## CdZn2TeSe2 (Cc, monoclinic)
r²SCAN+rVV10 results
formation enthalpy: -0.7 eV atom⁻¹

## GdScB4 (P6/mmm)
r2SCAN results
formation enthalpy: -0.7 eV atom⁻¹

## LaAlO3 (C2/c, monoclinic)
r2SCAN results
formation enthalpy: -3.5 eV atom⁻¹
measured: La2Al2O6 (R-3c): formation enthalpy -3588 kJ/mol, or -3.7185 eV/atom (298 K)

## BaSrTiF6 (P2_1, monoclinic)
r²SCAN+U results
formation enthalpy: -3.9 eV atom⁻¹